{"compound": "MgPd3", "space_group": "Cmmm", "method": "GGA-PBE", "V/N [Å3/atom]": 15.6}
{"compound": "CdSn2ZnO4", "space_group": "Pmm2", "method": "r²SCAN", "remark": "doubtful: it includes the strain energy of another functional's geometry", "E_form [eV atom⁻¹]": -1.21}
{"compound": "ordered AlSe0.5S0.5", "system": "2D sheet", "method": "HSE", "theoretical electronic band gap [eV]": 2.83}
{"compound": "Li2BaSi4", "space_group": "Ima2", "method": "r2SCAN+D4", "hole effective mass (harmonic mean over directions) [m₀]": 0.378}